Simulation summary

Task: estimate the r2SCAN meta-GGA result for Sc₂Zn₂Ga (Cmmm, #65).
Answer: average Bader charge of Sc 1.43 e, average Bader charge of Zn -0.82 e and average Bader charge of Ga -1.23 e

Task: estimate the r2SCAN meta-GGA result for La₂Mg₅ (Ibam, #72).
Answer: average Bader charge of La 0.74 e and average Bader charge of Mg -0.30 e

Q: What does r2SCAN meta-GGA give for CsInGe (P4/nmm)?
A: The average Bader charge of Cs is 0.66 e, the average Bader charge of In is 0.24 e and the average Bader charge of Ge is -0.90 e.

Q: What does r2SCAN+rVV10 give for KPbSnBr₆ (P3̄1c, #163)?
A: The average Bader charge of K is 0.85 e, the average Bader charge of Pb is 1.21 e, the average Bader charge of Sn is 1.46 e and the average Bader charge of Br is -0.59 e.

Q: What does r2SCAN+U give for Sc2GaVO6 (R3)?
A: The average Bader charge of Sc is 2.10 e, the average Bader charge of Ga is 1.98 e, the average Bader charge of V is 1.95 e and the average Bader charge of O is -1.36 e.

Q: What does r2SCAN meta-GGA give for double perovskite Sr₂LuIrO₆?
A: The average Bader charge of Sr is 1.63 e, the average Bader charge of Lu is 2.16 e, the average Bader charge of Ir is 2.05 e and the average Bader charge of O is -1.24 e.

Task: estimate the r2SCAN meta-GGA result for Y₃AgGa₂ (P3̄m1, #164).
Answer: average Bader charge of Y 1.53 e, average Bader charge of Ag -1.36 e and average Bader charge of Ga -1.61 e

Task: estimate the r2SCAN meta-GGA result for YRh₆Ga₅ (Cmmm, #65).
Answer: average Bader charge of Y 1.60 e, average Bader charge of Rh -0.72 e and average Bader charge of Ga 0.55 e

Q: What does r2SCAN meta-GGA give for Zr₃PdPtAuZn₃ (P6̄, #174)?
A: The average Bader charge of Zr is 1.70 e, the average Bader charge of Pd is -1.60 e, the average Bader charge of Pt is -1.98 e, the average Bader charge of Au is -1.35 e and the average Bader charge of Zn is -0.06 e.

Task: estimate the r2SCAN+rVV10 result for RbAgUTe3 (Cmcm).
Answer: average Bader charge of Rb 0.80 e, average Bader charge of Ag 0.00 e, average Bader charge of U 1.79 e and average Bader charge of Te -0.86 e

Task: estimate the r2SCAN meta-GGA result for CaAg₄Ga₂ (R3̄m, #166).
Answer: average Bader charge of Ca 1.41 e, average Bader charge of Ag -0.29 e and average Bader charge of Ga -0.12 e

Q: What does r2SCAN meta-GGA give for Ti₇Co₆ (R3̄m, #166)?
A: The average Bader charge of Ti is 1.02 e and the average Bader charge of Co is -1.19 e.

Q: What does r2SCAN+U give for Ra₂CrPaO₆ (Fm3̄m, #225)?
A: The average Bader charge of Ra is 1.61 e, the average Bader charge of Cr is 1.88 e, the average Bader charge of Pa is 2.83 e and the average Bader charge of O is -1.32 e.

Task: estimate the r2SCAN meta-GGA result for VFeCoZn (F4̄3m, #216).
Answer: average Bader charge of V 0.92 e, average Bader charge of Fe -0.29 e, average Bader charge of Co -0.51 e and average Bader charge of Zn -0.11 e

Task: estimate the r2SCAN meta-GGA result for YbZn13 (Fm-3c).
Answer: average Bader charge of Yb 1.44 e and average Bader charge of Zn -0.11 e

Q: What does r2SCAN+U give for Ba₂Nd₂Fe₄O₁₁ (Cmmm, #65)?
A: The average Bader charge of Ba is 1.57 e, the average Bader charge of Nd is 2.22 e, the average Bader charge of Fe is 1.83 e and the average Bader charge of O is -1.36 e.

Q: What does r2SCAN meta-GGA give for BaAgAu10 (Pmmm)?
A: The average Bader charge of Ba is 1.42 e, the average Bader charge of Ag is 0.33 e and the average Bader charge of Au is -0.18 e.

Task: estimate the r2SCAN meta-GGA result for Mg₅Pd₆Zn (Immm, #71).
Answer: average Bader charge of Mg 1.59 e, average Bader charge of Pd -1.38 e and average Bader charge of Zn 0.32 e

Q: What does r2SCAN meta-GGA give for Na₂Se₂O₇ (P1̄, #2)?
A: The average Bader charge of Na is 0.91 e, the average Bader charge of Se is 2.92 e and the average Bader charge of O is -1.09 e.

Q: What does r2SCAN meta-GGA give for PdAs₄ (P2₁/c, #14)?
A: The average Bader charge of Pd is -0.08 e and the average Bader charge of As is 0.02 e.

Task: estimate the r2SCAN+rVV10 result for Rb₂KAlAs₂ (Ibam, #72).
Answer: average Bader charge of Rb 0.73 e, average Bader charge of K 0.72 e, average Bader charge of Al 1.91 e and average Bader charge of As -2.04 e

Q: What does r2SCAN meta-GGA give for HfCrAl (Imma)?
A: The average Bader charge of Hf is 1.01 e, the average Bader charge of Cr is -0.65 e and the average Bader charge of Al is -0.36 e.

Task: estimate the r2SCAN meta-GGA result for Rb₇Cu₃O₈ (P1, #1).
Answer: average Bader charge of Rb 0.82 e, average Bader charge of Cu 1.15 e and average Bader charge of O -1.15 e

Q: What does r2SCAN meta-GGA give for Mg₄Pd₄Pt₅ (I4/m, #87)?
A: The average Bader charge of Mg is 1.62 e, the average Bader charge of Pd is -0.48 e and the average Bader charge of Pt is -0.91 e.

Q: What does r2SCAN meta-GGA give for YPuAs₂ (R3̄m, #166)?
A: The average Bader charge of Y is 1.82 e, the average Bader charge of Pu is 1.56 e and the average Bader charge of As is -1.69 e.

Q: What does r2SCAN+rVV10 give for NaAg₂IrCl₈ (P2/m, #10)?
A: The average Bader charge of Na is 0.88 e, the average Bader charge of Ag is 0.76 e, the average Bader charge of Ir is 1.19 e and the average Bader charge of Cl is -0.45 e.

Task: estimate the r2SCAN meta-GGA result for Ta₄Sn (C2/m, #12).
Answer: average Bader charge of Ta 0.16 e and average Bader charge of Sn -0.63 e

Q: What does r2SCAN meta-GGA give for ZrTi (Pmma)?
A: The average Bader charge of Zr is 0.09 e and the average Bader charge of Ti is -0.09 e.

Task: estimate the r2SCAN meta-GGA result for Ni₃Sb (Pm3̄m, #221).
Answer: average Bader charge of Ni -0.10 e and average Bader charge of Sb 0.30 e

Task: estimate the r2SCAN meta-GGA result for Fe3Ni4Rh (Pmma).
Answer: average Bader charge of Fe 0.42 e, average Bader charge of Ni -0.19 e and average Bader charge of Rh -0.51 e

Q: What does r2SCAN meta-GGA give for BaCa (P4/nmm, #129)?
A: The average Bader charge of Ba is 0.37 e and the average Bader charge of Ca is -0.37 e.

Q: What does r2SCAN meta-GGA give for Mg₆CuSi (Amm2, #38)?
A: The average Bader charge of Mg is 1.00 e, the average Bader charge of Cu is -2.93 e and the average Bader charge of Si is -3.06 e.